| Crystal | Case | Functional | Remark | Result |
|---|---|---|---|---|
| AlN(101̄0) with coadsorbed NH₂ and H, one on each first-layer Al and N atom, respectively | C atom (in C4H10AlO; bonded to 3 H and Al) of the adsorbed product of the step N-H* + AlMe2(OiPr) → N-AlMe(OiPr)* + CH4, surface coverage 1.08 nm⁻² | r2SCAN on r2SCAN+rVV10 geometries | the product may have lower forms | initial-state Bader charge of C (no core hole) -0.59 e; Bader charge of C with the core hole (hole charge included) -1.35 e; screening electrons gained by the adsorbate with the core hole (Bader count, which overstates charge transfer) 0.15 |
| bare NiAl(110) | C atom (bonded to 3 H and C) of intact adsorbed BuSH, coverage 1.08 per nm² | r2SCAN on r2SCAN+rVV10 geometries | the hole is probably overscreened in this small cell | Bader charge of C with the core hole (hole charge included) -1.10 e; screening electrons gained by the adsorbate with the core hole (Bader count, which overstates charge transfer) 0.34 |
| clean (111) surface of rhodium | C atom (bonded to H, O and 2 C) of intact adsorbed iPrOH, surface coverage 1.01 nm⁻² | r2SCAN on r2SCAN+rVV10 geometries | - | initial-state Bader charge of C (no core hole) 0.46 e; Bader charge of C with the core hole (hole charge included) -0.62 e; screening electrons gained by the adsorbate with the core hole (Bader count, which overstates charge transfer) 0.39 |
| bare Cu(111) | C atom (bonded to 3 H and C) of intact adsorbed BuNH2, coverage 1.14 per nm² | r2SCAN on r2SCAN+rVV10 geometries | - | initial-state Bader charge of C (no core hole) 0.02 e |
| Mo(110)-(2×1) with 0.5 ML of O in threefold hollow sites | C atom (bonded to 3 H and Si; one of 2 alike) of intact adsorbed SiMe2(NMe2)2, surface coverage 0.89 nm⁻² | r2SCAN on r2SCAN+rVV10 geometries | - | initial-state Bader charge of C (no core hole) -0.73 e; initial-state C 1s CLS range over like atoms (max − min) 0.08 eV |
| (101) surface of α-cristobalite SiO₂ with a single-silanol density of 4.9 nm⁻² | C atom (in C4H12N, which has no bond to the surface; bonded to 2 H, N and C; one of 2 alike) of reacted HNEt2 (turned into C4H12N (with H from the slab, with no bond to the surface)), surface coverage 0.61 nm⁻² | r2SCAN on r2SCAN+rVV10 geometries | other products may be lower | initial-state Bader charge of C (no core hole) 0.31 e; Bader charge of C with the core hole (hole charge included) -0.78 e; screening electrons gained by the adsorbate with the core hole (Bader count, which overstates charge transfer) 0.08; initial-state C 1s CLS range over like atoms (max − min) 0.22 eV |
| clean (0001) surface of ruthenium | C atom (in CH3O2S; bonded to 3 H and S) of reacted MeSO3H (split into CH3O2S (on Ru) and OH (on Ru)), surface coverage 0.99 nm⁻² | r2SCAN on r2SCAN+rVV10 geometries | other products may be lower | initial-state Bader charge of C (no core hole) -0.19 e; Bader charge of C with the core hole (hole charge included) -1.17 e; screening electrons gained by the adsorbate with the core hole (Bader count, which overstates charge transfer) 0.62 |
| bare Si(100), with buckled dimers (p(2×2)) | C atom (bonded to O and Co, and to Si of the surface) of intact adsorbed Co(CO)3(NO), coverage 0.85 per nm² | r2SCAN on r2SCAN+rVV10 geometries | - | initial-state Bader charge of C (no core hole) 0.48 e |
| bare NiSi(010), in the setting Pnma, whose b is the shortest axis | C atom (bonded to 2 H, C and Al; one of 2 alike) of intact adsorbed AlEt3, coverage 0.89 per nm² | r2SCAN on r2SCAN+rVV10 geometries | the thin slab distorts; the surface is metastable, as it has a lower form; at best metastable, as a reacted form is lower | initial-state Bader charge of C (no core hole) -0.63 e; Bader charge of C with the core hole (hole charge included) -1.28 e; screening electrons gained by the adsorbate with the core hole (Bader count, which overstates charge transfer) 0.42; initial-state C 1s CLS range over like atoms (max − min) 0.26 eV |
| gaseous hexafluorobutadiene (C4F6) | C atom (bonded to 2 F and C; one of 2 alike), free molecule | r2SCAN on r2SCAN+rVV10 geometries | - | initial-state Bader charge of C (no core hole) 1.19 e; Bader charge of C with the core hole (hole charge included) 0.27 e |
| pristine RuAl(110) | C atom (bonded to 2 C and N) of intact adsorbed aniline, surface coverage 1.00 nm⁻² | r2SCAN on r2SCAN+rVV10 geometries | - | initial-state Bader charge of C (no core hole) 0.14 e; Bader charge of C with the core hole (hole charge included) -0.93 e; screening electrons gained by the adsorbate with the core hole (Bader count, which overstates charge transfer) 0.82 |
| OH/H-terminated Si₀.₅Ge₀.₅(100) (OH on Si and H on Ge of each dimer, alternating sides along the row) | C atom (in C5H8O2; bonded to O and 2 C, and to Ge of the surface) of reacted acetylacetone (enol) (inserted into a surface Ge-Si bond), surface coverage 0.82 nm⁻² | r2SCAN on r2SCAN+rVV10 geometries | one random arrangement of the alloy; other products may be lower | initial-state Bader charge of C (no core hole) 0.27 e; Bader charge of C with the core hole (hole charge included) -0.60 e; screening electrons gained by the adsorbate with the core hole (Bader count, which overstates charge transfer) 0.52 |
| bare C54-phase TiSi₂(001) | C atom (bonded to H and 2 C, and to Ti of the surface) of intact adsorbed pyridine, surface coverage 0.64 nm⁻² | r2SCAN on r2SCAN+rVV10 geometries | the thin slab distorts; the surface is metastable, as it has a lower form | initial-state Bader charge of C (no core hole) -0.27 e; Bader charge of C with the core hole (hole charge included) -1.33 e; screening electrons gained by the adsorbate with the core hole (Bader count, which overstates charge transfer) 0.87 |
| clean m-HfO₂(1̄11) | C atom (bonded to 3 H and N; C-N 1.46 Å) of intact adsorbed Hf(NMe2)4, surface coverage 0.76 nm⁻² | r2SCAN on r2SCAN+rVV10 geometries | - | initial-state Bader charge of C (no core hole) 0.30 e; Bader charge of C with the core hole (hole charge included) -0.79 e; screening electrons gained by the adsorbate with the core hole (Bader count, which overstates charge transfer) 0.16 |
| clean (110) surface of tungsten | C atom (in CO; bonded to O, and to 3 W of the surface) of reacted W(CO)6 (split into C5O5W (on W) and CO (on W)), surface coverage 0.88 nm⁻² | r2SCAN on r2SCAN+rVV10 geometries | other products may be lower | initial-state Bader charge of C (no core hole) 0.08 e; Bader charge of C with the core hole (hole charge included) -0.52 e; screening electrons gained by the adsorbate with the core hole (Bader count, which overstates charge transfer) 1.11 |
| clean α-Al₂O₃(0001) surface | C atom (in C2H6N; bonded to 3 H and N; one of 2 alike) of reacted Ta(NMe2)5 (split into C8H24N4Ta (on Al and O) and C2H6N (on Al)), surface coverage 0.73 nm⁻² | r2SCAN on r2SCAN+rVV10 geometries | other products may be lower | initial-state Bader charge of C (no core hole) 0.47 e; Bader charge of C with the core hole (hole charge included) -0.73 e; screening electrons gained by the adsorbate with the core hole (Bader count, which overstates charge transfer) 0.10 |